Formula  System  Theory  Remark  Result
3C-SiC (space group F-43m) doped with 3.0×10²¹ cm⁻³ B occupying 6.25% of the C sites  neutral dopants in a periodic supercell, undoped r2SCAN lattice parameters  DFT (r2SCAN)  not checked against measurements  change from spin-orbit coupling in the Fermi level's depth in the band (undoped host with as many holes in rigid bands) 0.005 eV
zinc-blende SiC (3C, F-43m) containing 7.6×10²⁰ Sb atoms/cm³ in place of 1.56% of the Si atoms  neutral dopants in a periodic supercell, undoped r2SCAN lattice parameters  DFT (r2SCAN)  not checked against measurements  change from spin-orbit coupling in the Fermi level's depth in the band (undoped host with as many electrons in rigid bands) 0.000 eV
Ge-site-doped SiGe (F-43m) with 7.3×10²⁰ In atoms per cm³ (3.12% of that sublattice)  ordered alloy, periodic dopants in charge state q = 0, undoped lattice parameters from r2SCAN  DFT (r2SCAN)  not checked against measurements  change from spin-orbit coupling in the Fermi level's depth in the band (undoped host with as many holes in rigid bands) 0.055 eV
P42/mnm SnO<sub>2</sub> with [As_Sn] = 1.1×10²¹ cm⁻³ (4.17% of Sn sites)  neutral dopants in a periodic supercell, undoped r2SCAN lattice parameters  DFT (r2SCAN)  not checked against measurements  change from spin-orbit coupling in the Fermi level's depth in the band (undoped host with as many electrons in rigid bands) -0.001 eV